First-principles data

At the r2SCAN level, the S<sub>C</sub> defect (next to 3 Ge and 1 Si) in GeSi<sub>3</sub>C [P1] (1/6 substitution) (remark: doubtful: it includes the strain energy of another functional's geometry) shows a substitutional energy of -0.1 eV.
At the RPBE level, B substituting for C in SiC2N4 [Pn-3m] (1 in 8) shows a substitutional energy of 0.1 eV.
According to PBE, P substituting for C in C [Fd-3m] (1 in 54) has a substitutional energy of 6.5 eV.
According to r2SCAN, Mo substituting for W in WB4 [Immm] (under +1.5% of biaxial strain in the (001) plane, 1 in 6) has a substitutional energy of -0.3 eV.
According to PBEsol, the Te<sub>Sb</sub> defect (next to 4 Al) in GaAl<sub>3</sub>PSb<sub>2</sub>As [Pm] (1/8 substitution) (remark: doubtful) has a substitutional energy of 0.1 eV.
At the vdW-DF-cx level, the Ag<sub>Ru</sub> defect in RuPt [R-3m] (in-plane biaxial strain of +1%, (0001) orientation (pseudocubic {111}), 1-in-16 substitution) (remark: doubtful: it includes the strain energy of another functional's geometry) shows a substitutional energy of 0.4 eV.
At the rev-vdW-DF2 level, the Mo<sub>V</sub> defect in Zr<sub>3</sub>VC<sub>4</sub> [Pm-3m] (1/4 substitution) (remark: doubtful: it includes the strain energy of another functional's geometry) shows a substitutional energy of 0.2 eV.
At the AM05 level, N substituting for C in HfZrC2 [R-3m] (1 in 14) (remark: doubtful: it includes the strain energy of another functional's geometry) shows a substitutional energy of -2.6 eV.